Simulation summary

Q: What does GGA-PBEsol give for F5OTi2 in No. 44?
A: The electronic density of states near the Fermi level (within about 0.2 eV) is 0.392 states/eV per atom, the spin polarization near the Fermi level is 64.18 % and the maximum site-projected spin moment is 0.427 μ_B.

Task: estimate the mBEEF result for Ca3Cd4In2 in No. 12.
Answer: electronic density of states near the Fermi level (within about 0.2 eV) 0.392 states/eV per atom

Q: What does rev-vdW-DF2 give for C4SiTi3 in No. 187?
A: The electronic density of states near the Fermi level (within about 0.2 eV) is 0.194 states/eV per atom.

Task: estimate the AM05 result for Ni2Pt5 in No. 139 (+1.5% [110] uniaxial strain).
Answer: electronic density of states near the Fermi level (within about 0.2 eV) 1.772 states/eV per atom, spin polarization near the Fermi level -15.76 % and maximum site-projected spin moment 0.571 μ_B

Q: What does TM give for CoGe2Ni in No. 11?
A: The electronic density of states near the Fermi level (within about 0.2 eV) is 0.531 states/eV per atom.

Task: estimate the r2SCAN meta-GGA result for Te6TiVZr in No. 8.
Answer: electronic density of states near the Fermi level (within about 0.2 eV) 0.367 states/eV per atom, spin polarization near the Fermi level 43.31 % and maximum site-projected spin moment 1.897 μ_B

Task: estimate the r²SCAN+rVV10 result for B2FeNi in No. 74.
Answer: electronic density of states near the Fermi level (within about 0.2 eV) 0.340 states/eV per atom, spin polarization near the Fermi level -32.57 % and maximum site-projected spin moment 1.148 μ_B

Task: estimate the GGA-PBEsol result for CuPd3Pt2 in No. 123 (-0.8% [100] uniaxial strain).
Answer: electronic density of states near the Fermi level (within about 0.2 eV) 1.518 states/eV per atom, ΔE vs. the undeformed cell 0.568 meV/atom and applied uniaxial stress (σ > 0 for tension) -1.695 GPa